Calculated properties

At the r²SCAN level, He migration by the interstitial mechanism in Ti5Si3 (P63/mcm) (at the highest saddle for diffusion in three dimensions, He next to 1 Ti and 2 Si) shows a shortest He-Ti distance of 1.68 Å, a shortest He-Si distance of 2.00 Å, a distance of He from the nearest ideal Ti site of 1.57 Å and a length of He's hop of 3.47 Å.